compound; space group; method; remark; ionic part of the EO coefficient r33 [pm/V]; ionic part of the EO coefficient r51 [pm/V]; ionic part of the EO coefficient r13 [pm/V]; ionic part of the EO coefficient r23 [pm/V]; ionic part of the EO coefficient r42 [pm/V]
K2S3; Cmc21; r2SCAN and r2SCAN+rVV10; signs depend on the cell's orientation; 0.43; 1.03; 0.67; 0.30; 0.52